{"compound": "In-Ga-Zn oxide (amorphous, 1:3:2 metal atomic ratio)", "system": "Zn atom (bonded to 3 O; to 4 O without the defect; 1.45 Å from the defect) at an O vacancy (charge 0; the missing O was bonded to 1 In, 1 Ga and 2 Zn; nearest metals Ga at 1.4 Å, Zn at 1.4 Å, In at 2.5 Å, Zn at 2.7 Å and Zn at 3.4 Å)", "method": "LAK on r²SCAN geometries", "remark": "such values missed their lab check; a learned potential made the glass", "quadrupole coupling C_Q of ⁶⁷Zn [MHz]": 12.8}
{"compound": "RP-structured Sr₂HfO₄", "system": "(001) thin film, -2% biaxial epitaxial strain, Pbca symmetry", "method": "PBEsol", "remark": "not checked against measurements", "lowest zone-center optical phonon (28-atom cell, no LO-TO splitting) [cm-1]": 57, "highest zone-center optical phonon (28-atom cell, no LO-TO splitting) [cm-1]": 821}